Simulation summary

## reaction Ru(acac)2(CO)2* + O* → Ru(acac)(CO)2* + CH3C(O)2CHC(CH3)O* on Ru(10-15) precovered with 5.9 O per nm², 1.69 nm² cell, acac: acetylacetonate
rev-vdW-DF2 results
remark: this method missed its lab check on clean surfaces' barriers; the barrier may be too high, as the path starts above the reactants' lowest state; the saddle has no imaginary mode on a rigid slab; the layer rearranges into a higher form than its reference, and a lower one may exist; the search may have missed a lower arrangement of the layer; the clean surface was searched harder than the layer; DFT didn't follow the whole path; the clean surface's cell may differ in width; the clean surface's value is doubtful; it binds differently on the clean surface
ETS(covered) − ETS(clean), both relative to the gas phase: 3.03 eV

## the reaction Ni(CH2CHCH2)2* → Ni(CH2CHCH2)(CH2CHCH)* + H* on Ni/Si-terminated NiSi(111) precovered with 2.6 H per nm², 1.16 nm² cell
optB88-vdW//rev-vdW-DF2 results
remark: the same calculation in rev-vdW-DF2 missed its lab check on clean surfaces' barriers; the layer rearranges into a higher form than its reference, and a lower one may exist; it binds differently on the clean surface
ETS(covered) − ETS(clean), both relative to the gas phase: 0.70 eV

## the reaction H2* → 2 H* on Ru/Si-terminated CsCl-type RuSi(110) precovered with 6.2 P per nm², 0.97 nm² cell
RPBE//rev-vdW-DF2 results
remark: it binds differently on the clean surface
ETS(covered) − ETS(clean), both relative to the gas phase: 0.89 eV

## reaction Ir(CH2CHCHCH2)(Cp)* + O* → Ir(CH2CHCHCH2)* + cyclo[CH(O)CHCHCHCH]* on Ir(211) precovered with 7.7 O per nm², simulation cell of 1.82 nm² in the surface plane
RPBE//rev-vdW-DF2 results
remark: the path's real top is probably higher; the clean surface's value is doubtful; the clean surface was searched harder than the layer; only an estimate, as no saddle converged; the clean surface's cell may differ in width; it binds differently on the clean surface
ETS(covered) − ETS(clean), both relative to the gas phase: 4.04 eV

## SiH₃CH₃* → CH₃* + SiH₃* on silicon-terminated C54-TiSi₂(111) with 1.7 preadsorbed C₆H₆/nm², simulation cell of 1.82 nm² in the surface plane
RPBE//rev-vdW-DF2 results
remark: it binds differently on the clean surface; the clean surface's cell may differ in width
ETS(covered) − ETS(clean), both relative to the gas phase: 0.01 eV

## the reaction HCOOH* → HCO* + OH* on Mo(321) precovered with 1.2 PhEt per nm², 1.67 nm² cell, PhEt: ethylbenzene
r2SCAN+rVV10//rev-vdW-DF2 results
remark: the same calculation in rev-vdW-DF2 missed its lab check on clean surfaces' barriers; the clean surface's cell may differ in width
ETS(covered) − ETS(clean), both relative to the gas phase: -0.02 eV

## the reaction Cu(dmap)2* → Cu(CH3N(CH3)CH2C(CH3)O)(dmap)* + H* on Al-terminated θ-CuAl2(001) precovered with 2.7 C2H5 per nm², 1.83 nm² cell, dmap: 1-dimethylamino-2-propoxide
optB88-vdW//rev-vdW-DF2 results
remark: the same calculation in rev-vdW-DF2 missed its lab check on clean surfaces' barriers; the clean surface was searched harder than the layer; further bonds break past the saddle
ETS(covered) − ETS(clean), both relative to the gas phase: 0.00 eV

## the reaction Si3H8* → SiH3SiH2SiH2* + H* on Si-terminated CoSi2(111) precovered with 4.0 (Cp) per nm², 1.49 nm² cell
r2SCAN+rVV10//rev-vdW-DF2 results
remark: the same calculation in rev-vdW-DF2 missed its lab check on clean surfaces' barriers; the layer has a lower arrangement that the search missed; the clean surface's cell may differ in width; the clean surface's value is doubtful
ETS(covered) − ETS(clean), both relative to the gas phase: 0.93 eV

## reaction Si3H8* → SiH3SiH2SiH2* + H* on Si-terminated tetragonal MoSi2(112) precovered with 3.6 (Cp) per nm², simulation cell of 1.65 nm² in the surface plane
RPBE//rev-vdW-DF2 results
remark: the layer rearranges into a higher form than its reference, and a lower one may exist; the search may have missed a lower arrangement of the layer; the clean surface's cell may differ in width; it binds differently on the clean surface
ETS(covered) − ETS(clean), both relative to the gas phase: 1.36 eV

## elementary step RhH(CO)₄* → Rh(CO)₄* + H* on CO-covered Rh(111) with 7.9 preadsorbed CO per nm², simulation cell of 1.01 nm² in the surface plane
r2SCAN+rVV10//rev-vdW-DF2 results
remark: the same calculation in rev-vdW-DF2 missed its lab check on clean surfaces' barriers; the clean surface was searched harder than the layer; only an estimate, as no saddle converged; the slab's lower magnetic state isn't used; the clean surface's value is doubtful
ETS(covered) − ETS(clean), both relative to the gas phase: 1.16 eV

## ScCl₃(ad) → ScCl₂(ad) + Cl(ad) on Al/Sc-terminated Al₃Sc(111) precovered with CH₃ at 8.6 × 10¹⁴ cm⁻², simulation cell of 1.16 nm² in the surface plane
RPBE//rev-vdW-DF2 results
remark: only an estimate, as no saddle converged; it binds differently on the clean surface
ETS(covered) − ETS(clean), both relative to the gas phase: 2.78 eV

## elementary step Si₂Cl₆* → SiCl₂SiCl₃* + Cl* on the Co/Si-terminated CoSi(100) surface precovered by 2.6 acac nm⁻², 1.56 nm² cell, acac: acetylacetonate
r2SCAN+rVV10//rev-vdW-DF2 results
remark: the same calculation in rev-vdW-DF2 missed its lab check on clean surfaces' barriers; getting through the layer probably has a higher barrier; the slab's lower magnetic state isn't used; it binds differently on the clean surface; the clean surface's cell may differ in width
ETS(covered) − ETS(clean), both relative to the gas phase: 1.93 eV

## reaction Al(CH3)2Cl* → Al(CH3)Cl* + CH3* on Al-terminated RuAl(100) precovered with 1.9 dmbd per nm², 1.61 nm² cell, dmbd: 2,3-dimethylbutadiene
optB88-vdW//rev-vdW-DF2 results
remark: the same calculation in rev-vdW-DF2 missed its lab check on clean surfaces' barriers; the clean surface's cell may differ in width
ETS(covered) − ETS(clean), both relative to the gas phase: 0.15 eV

## reaction AlH3(N(CH3)3)* → AlH3* + N(CH3)3* on Al/Ni-terminated NiAl(110) precovered with 2.4 dmap per nm², 1.64 nm² cell, dmap: 1-dimethylamino-2-propoxide
RPBE//rev-vdW-DF2 results
remark: the layer has a lower arrangement that the search missed; the barrier may be far too high, as the path may not begin at the reactant's lowest pose; the clean surface's cell may differ in width; the clean surface's value is doubtful
ETS(covered) − ETS(clean), both relative to the gas phase: 0.86 eV

## decomposition of SiH₂Cl₂* to SiH₂Cl* + Cl* over silicon-terminated TaSi₂(10-12) with preadsorbed fluorine (15.7 atoms/nm²), simulation cell of 1.53 nm² in the surface plane
optB88-vdW//rev-vdW-DF2 results
remark: the same calculation in rev-vdW-DF2 missed its lab check on clean surfaces' barriers; the layer has a lower arrangement that the search missed; the surface itself rearranges; counts from the reactant's rearranged layer; the top may be too high, as its layer is in a higher form than the reactant's; the search may have missed a lower arrangement of the layer; may include a further rebuilding of the surface; it binds differently on the clean surface
ETS(covered) − ETS(clean), both relative to the gas phase: 3.06 eV

## elementary step SiCl₄(ads) → SiCl₃(ads) + Cl(ads) on PF₃-precovered (2.9 nm⁻²) δ-Ni₂Si(100) with Ni termination, indexed in the b < a < c setting, simulation cell of 1.05 nm² in the surface plane
RPBE//rev-vdW-DF2 results
remark: the layer rearranges into a higher form than its reference, and a lower one may exist; the saddle is mainly another motion than the bond's breaking; the clean surface's value is doubtful
ETS(covered) − ETS(clean), both relative to the gas phase: 0.80 eV

## loss of CH₃ from adsorbed AlH(CH₃)₂, giving AlH(CH₃)* and CH₃*, on Al-terminated Al₃Ti(110) already carrying 3.6 N(CH₃)₂ per nm², simulation cell of 1.4 nm² in the surface plane
rev-vdW-DF2 results
remark: this method missed its lab check on clean surfaces' barriers; the saddle has no imaginary mode on a rigid slab; the layer rearranges into a higher form than its reference, and a lower one may exist; it binds differently on the clean surface; the clean surface's value is doubtful
ETS(covered) − ETS(clean), both relative to the gas phase: 0.39 eV

## the reaction Si2Cl6* → SiCl2SiCl3* + Cl* on Si-terminated PtSi(011) (axes b < a < c) precovered with 15.8 Si per nm², 1.58 nm² cell
rev-vdW-DF2 results
remark: this method missed its lab check on clean surfaces' barriers; the search may have missed a lower arrangement of the layer; DFT didn't follow the whole path; it binds differently on the clean surface
ETS(covered) − ETS(clean), both relative to the gas phase: -0.03 eV

## the reaction MoBr4* → MoBr3* + Br* on Si-terminated Mo3Si(110) precovered with 5.9 I per nm², 1.35 nm² cell
optB88-vdW//rev-vdW-DF2 results
remark: the same calculation in rev-vdW-DF2 missed its lab check on clean surfaces' barriers; the clean surface was searched harder than the layer; it binds differently on the clean surface
ETS(covered) − ETS(clean), both relative to the gas phase: 3.30 eV